Computed values

We ran r2SCAN ΔSCF on r2SCAN+rVV10 geometries on a surface In atom (bonded to 5 O, and to F of the adsorbate; 1.4 Å below the adsorbate-free surface's top heavy atom; one of 2 alike) beside the adsorbed product of the step O-H* + WF6 → O-WF5* + HF on hydroxyl-terminated bixbyite In₂O₃(111) with 3.4 bridging OH groups per square nanometer (surface coverage 0.56 nm⁻²) (remark: its lab check passed, but had no case like this; its calibration, in a metal, may not carry over; the product may have lower forms) and found that its In 3d5/2 core ionization energy (relative to the vacuum level of the surface with no adsorbate, calibrated using one experimental peak) is 448.59 eV.